## amorphous AlN network, one Ne atom, transition state at the bottleneck of one cell, ring of 4 Al and 4 N atoms, centered 1.66 Å from the nearest atom of the unperturbed glass, shortest Ne–Al distance 2.02 Å
r2SCAN+rVV10 results
remark: a learned potential made the glass; bonds of the glass change
Bader charge of Ne: -0.13 e
largest displacement of an atom of the glass: 1.09 Å
strain energy of the glass: 1.41 eV

## polar orthorhombic (Pca21) HfO2 with Si on 6.25% of the cation sites, (001) film at 0% biaxial strain, one quasi-random Hf30Si2O64 cell, uniform polarization reversal through the tetragonal structure
r2SCAN+rVV10 results
remark: the tetragonal structure is distorted
volume per cation site (at the transition state): 33.07 Å³
computed band gap (at the transition state): 4.87 eV

## adsorption system of Mo(C6H6)2 on hydroxylated ZrO2(-111) (monoclinic phase), 4.5 bridging OH nm^-2, not dissociated, surface concentration 0.75E14 cm-2
HSE06-D3//r2SCAN+rVV10 results
remark: not checked against measurements
adsorption energy (negative if bound): -1.14 eV

## gaseous Mo(CO)(N2), name: carbonyl(dinitrogen)molybdenum
B2GP-PLYP-D3(BJ)//ωB97X-D3(BJ) results
remark: not checked against measurements; a ground state's spin is unsure
adiabatic ionization energy: 6.19 eV
adiabatic electron affinity: 0.66 eV
anion vertical detachment energy: 0.85 eV

## CoH(PF3)(ads) → CoH(ads) + PF3(ads) on Co(0001)
harmonic transition-state theory on r2SCAN+rVV10//rev-vdW-DF2 results
remark: the same calculation in rev-vdW-DF2 missed its lab check on barriers
log10 of the backward rate constant in s⁻¹ (300 °C, per site at unit coverages): 7.4

## amorphous HfO2 with 6.7 OH/nm², reaction HfCp2Cl2 → Hf(C5H5)2Cl* + Cl* (HfCp2Cl2 = dichlorobis(cyclopentadienyl)hafnium), simulation cell cross-section 1.19 nm²
r2SCAN+rVV10 results
remark: one patch of a glass that a learned potential made
length of the new Hf-O bond in the product: 2.09 Å
length of the new Cl-Hf bond in the product: 2.62 Å

## (0001) surface of ruthenium with every fcc hollow occupied by one hydrogen atom, reacted HfCp(NMe2)3 (turned into C11H24HfN3 (with H from the slab, with no bond to the surface)), 0.99 nm⁻² coverage
r2SCAN on r2SCAN+rVV10 geometries results
remark: other products may be lower
work function with the adsorbate: 2.49 eV

## amorphous phase of In-Ga-Zn-O with 2:1:3 cation stoichiometry, Ga atom (neighbours O at 1.83, 1.88 and 1.88 Å; H at 1.58 Å; nearest metal Zn at 2.89 Å; 1.58 Å from the defect) at an O vacancy holding one H (charge +1; as H on metal; the missing O was bonded to 1 In, 2 Ga and 1 Zn; nearest metals Ga at 1.8 Å, Zn at 2.0 Å, Ga at 2.3 Å, In at 2.6 Å and In at 3.3 Å)
HSE06 ΔSCF on r2SCAN geometries results
remark: not checked against measurements; a learned potential made the glass; without the cell's charged background, about 0.2 eV higher per unit of positive charge
core-level Ga 2p binding-energy shift (relative to its element's mean in the defect-free film): 0.07 eV

## H2O on amorphous Al2O3 with fluorine at 7.2 per nm², not dissociated, surface concentration 0.90E14 cm-2
r2SCAN+rVV10 results
remark: one small patch, and a learned potential made the glass; the surface is metastable, as it has a lower form; a bond of the surface opens
shortest bond from adsorbate O to surface Al: 1.95 Å
shortest hydrogen bond (O-H···F, from the adsorbate's H to the acceptor): 1.94 Å
largest change in O-H bond length on adsorption: 0.023 Å

## amorphous InGaZnO4 with 6.9 OH per nm², N atom (bonded to 2 C and Si, and to Ga of the surface) of intact adsorbed SiH(NMe2)3, coverage 0.86 per nm²
r2SCAN+rVV10 results
remark: one small patch, and a learned potential made the glass; the surface is metastable, as it has a lower form; at best metastable, as a reacted form is lower
shortest bond length N-C: 1.47 Å
longest bond length N-C: 1.48 Å
bond length N-Si: 1.89 Å
bond length N-Ga (to the surface): 2.04 Å
height above the adsorbate-free surface's top heavy atom: 1.0 Å

## Al occupying a single Si vacancy 3.5 Å below the δ-Ni2Si(100) surface with Ni termination, b < a < c setting
r2SCAN+rVV10 on rescaled rev-vdW-DF2 geometries results
remark: the same calculation in rev-vdW-DF2 missed its lab check on pure metals; the clean slab may be magnetic
substitution energy (Al taken from solid Al, Si returned to solid Si): 0.19 eV

## first intermediate in the aqueous cleavage of the Si-O bond of SiF3-OSi(OH)2F (a cluster model of SiO2) by water, 3 further explicit waters, in pure water, associative path; at this point: adduct
ωB97M-V/SMD//B3LYP-D4 results
Si-O Wiberg bond order (bond to the leaving group): 0.69
intrinsic atomic orbital charge on the central Si: 2.05 e
intrinsic atomic orbital charge on the leaving O: -1.03 e

## gas-phase dissociative ionization e⁻ + Sb(vinyl)2 → Sb(vinyl) + C2H3⁺ + 2 e⁻
ωB97M-V//ωB97X-D3(BJ) results
remark: not checked against measurements
thermochemical threshold energy at 0 K: 11.18 eV

## HfZrO4 (Pc), Si on Hf's site, an ordered alloy, in its lowest form at each charge
HSE06 results
remark: not checked against measurements
lowest principal value of the elastic dipole (positive if it expands the crystal) (charge 0): 4.2 eV
middle principal value of the elastic dipole (positive if it expands the crystal) (charge 0): 10.5 eV
highest principal value of the elastic dipole (positive if it expands the crystal) (charge 0): 12.1 eV

## gas-phase dissociation ZrCl4(thf) → ZrCl4 + THF, thf: tetrahydrofuran
ωB97M-V//ωB97X-D3(BJ) results
remark: not checked against measurements
bond dissociation energy at 0 K: 0.98 eV

## bare C54-TiSi2(001), H2 adsorbed, 1.57 nm² cell
transition-state theory on optB88-vdW//r2SCAN+rVV10 results
remark: not checked against measurements; the slab has a lower form
Arrhenius activation energy of molecular desorption (250 °C): 0.27 eV
log10 of the rate constant of molecular desorption in s⁻¹ (150 °C): 11.5
log10 of the rate constant of molecular desorption in s⁻¹ (250 °C): 12.1
log10 of the rate constant of molecular desorption in s⁻¹ (350 °C): 12.5
log10 of the rate constant of molecular desorption in s⁻¹ (450 °C): 12.8

## bare (110)-oriented surface of rutile-structured SnO2, surface Sn atom (bonded to 6 O; 1.2 Å below the surface's top heavy atom; one of 6 alike)
HSE06 ΔSCF on r2SCAN+rVV10 geometries results
remark: its lab check passed, but had no case like this; its calibration, in a metal, may not carry over
core-level Sn 3d5/2 binding energy (from the vacuum level, calibrated to one measured line): 492.57 eV

## single Ge atom adsorbed on Ir(111)
PBEsol results
remark: not checked against measurements
adsorption energy from the free atom (negative if bound): -5.442 eV

## self-trapped-hole peroxide center with net charge +2 in amorphous In-Ga mixed oxide ([In]:[Ga] = 3:1), Fermi level at the conduction band minimum, against the perfect film
HSE06 results
remark: a learned potential made the glass; not checked against measurements, and a related check on crystals missed
standard deviation over sites at the top of the valence band of the formation energy (charge +2): 0.25 eV

## dissociation of adsorbed SiHCl3 into adsorbed SiHCl2 and an adsorbed Cl atom on Si-terminated PtSi(011) (axes b < a < c)
harmonic transition-state theory on r2SCAN+rVV10//rev-vdW-DF2 results
remark: the same calculation in rev-vdW-DF2 missed its lab check on barriers; the saddle is mainly another motion than the bond's breaking
log10 of the forward rate constant in s⁻¹ (200 °C): 7.1
log10 of the forward rate constant in s⁻¹ (300 °C): 8.0
log10 of the forward rate constant in s⁻¹ (400 °C): 8.7
log10 of the backward rate constant in s⁻¹ (300 °C, per site at unit coverages): -6.0
log10 of the reaction probability per collision from the gas (300 °C): -4.6

## the aqueous oxidation of the Si-H bond of SiH(SiH3)2-H (a cluster model of silicon) by H2O2 with HF, 3 further explicit waters, etchant at 1 mol/L, its parts already together, one-step oxidation
DLPNO-CCSD(T)/CBS//B3LYP-D4 plus ωB97M-V/SMD solvation results
remark: this method missed its lab check
Gibbs energy of the reactant complex relative to the separated reactants (25 °C): 32.3 kJ/mol
Gibbs energy of the transition state relative to the separated reactants (Si-O forms, H-O forms, Si-H breaks, O-O breaks and 2 H transfers, 25 °C): 147.7 kJ/mol
Gibbs energy of the product complex relative to the separated reactants (25 °C): -394.4 kJ/mol

## barium aluminum silicide (BaAl2Si2) (I4/mmm, tetragonal), r2SCAN lattice parameters and atomic positions
r2SCAN + Boltzmann transport with a constant relaxation time results
remark: this method missed its lab check on Hall coefficients for a constant mean free path; a component's sign depends on the scattering that is assumed
ordinary weak-field Hall coefficient at 295 K (negative if electron-like) (field along a): 5.41 ×10⁻¹⁰ m³/C
ordinary weak-field Hall coefficient at 295 K (negative if electron-like) (field along c): -4.23 ×10⁻¹⁰ m³/C
ordinary weak-field Hall coefficient at 295 K (negative if electron-like) (averaged over directions): 2.20 ×10⁻¹⁰ m³/C

## the aqueous equilibrium [Al(H2O)6]³⁺ + C2H3O2⁻ ⇌ [Al(C2H3O2)(H2O)5]²⁺ + H2O, ligand, in any protonation state: acetate
r2SCAN-D4/SMD//B3LYP-D4 with 12 explicit outer waters results
remark: the same calculation in ωB97M-V/SMD missed its lab check; the method's mean absolute error on like measurements is 1.9 log units
log10 of the binding constant at 25 °C: 3.5

## a-Si3N4 surface bearing 4.3 NH2 groups and 4.3 NH groups per nm², bis(ethylcyclopentadienyl)ruthenium adsorbed on a full inhibitor layer of methanesulfonic acid (bound by MeSO3H + NH2* → CH3SO3* + NH3; 3.4 per nm²), simulation cell cross-section 1.16 nm²
transition-state theory on optB88-vdW//r2SCAN+rVV10 results
remark: not checked against measurements; one patch of a glass that a learned potential made; the slab has a lower form; with estimated vibrations
Arrhenius activation energy of molecular desorption (250 °C): 0.87 eV
log10 of the rate constant of molecular desorption in s⁻¹ (150 °C): 7.8
log10 of the rate constant of molecular desorption in s⁻¹ (250 °C): 9.8
log10 of the rate constant of molecular desorption in s⁻¹ (350 °C): 11.2